DFT results

cubic MoBr3 in Pm-3m by HSEsol (remark: not the ground state; doubtful: the result may owe much to the strain of another method's geometry) -> magnetic moment 0.75 μB per atom
La3Au3Bi2AsH3 in R3 by WC -> computed smallest direct gap 0.649 eV
SiO2 in P6322 by HSE06 hybrid DFT (remark: doubtful) -> hole mass (harmonic mean over directions) 1.592 m_e
monoclinic Co3Ir2Si5 in C2/m by r2SCAN meta-GGA -> density 9.775 g/cm³, mean distance to the nearest neighbour 2.315 Å, lattice constant a 13.05 Å, lattice constant b 3.611 Å, lattice constant c 5.335 Å, β of the conventional cell 108.6 °
cubic MoCu in Pm-3m by HISS -> computed band gap 0.00 eV
ReCr5 in Cmmm by r2SCAN meta-GGA (remark: doubtful: a missing or small moment may come from starting with too little spin, or none) -> formation energy 0.23 eV per atom
orthorhombic Cu2ZnGeTe3Se in Amm2, Cm ordered phase, 42% dissimilar pairs by r2SCAN meta-GGA -> formation energy -0.27 eV per atom
hexagonal MoIr7 in P-6m2, constrained to the MoCo7 lattice by r2SCAN meta-GGA (remark: doubtful) -> density of states within about 0.2 eV of the Fermi level 0.674 states/eV per atom
monoclinic NbMoCo in Cm, under 7.5 GPa pressure by r2SCAN meta-GGA -> longest distance from Mo to its first shell of neighbours 3.038 Å, change in volume -3.193 %
trigonal Ba3P2O2S6 in P-3m1 by mBJ -> computed smallest direct gap 3.353 eV
orthorhombic Au7Cu in Fmmm by r2SCAN meta-GGA -> volume 16.9 Å³ per atom
orthorhombic Pb2SnS3 in Pmmn by evGW0@r2SCAN -> computed band gap 1.18 eV